First-principles data

Calculations on Sn incorporated on the In sublattice (SnIn) (site 2 of 3) in monoclinic YSc3In3N7 in Cm (1 in 9) with HSE06 hybrid DFT yield a computed largest spacing between adjacent energy levels near the Fermi level of 2.374 eV and a computed HOMO-LUMO gap of 0.000 eV.

Calculations on a (010)-oriented orthorhombic Ba2HfOS3 surface in Immm (5.0 Å film) with HSE06 hybrid DFT yield a surface formation energy of 0.5 J m⁻².

With PBEsol+DMFT, we obtain for Li2MgRuO4 in P2/m a maximum long-time d-shell magnetic moment in the paramagnetic phase of 1.685 μ_B and a maximum equal-time d-shell moment of 2.037 μ_B.

With DFT-LDA, we obtain for Ag incorporated on the Zn sublattice (AgZn) in monoclinic Zn2Sn2PAs3 in C2 (1 in 12) a computed HOMO-LUMO gap of 0.000 eV.